Computed values

Q: What does r2SCAN, with a whole hole give for VPdSi (Pnma) (element: Si, hole: whole) (remark: may be 1 to 2 eV off in a magnet with no gap)?
A: The first inflection of the Si K edge with a whole hole is 1839.3 eV, the first peak of the Si K edge with a whole hole is 1842.5 eV and the tallest peak of the Si K edge with a whole hole is 1842.5 eV.